Calculated properties

Crystal & Case & Functional & Remark & Calculated band gap [eV] \\
\hline
single GeSe sheet adopting the SnS crystal structure & -1% equibiaxial strain, relaxation seeded with a polar structure & LDA & not checked against measurements & 0.64 \\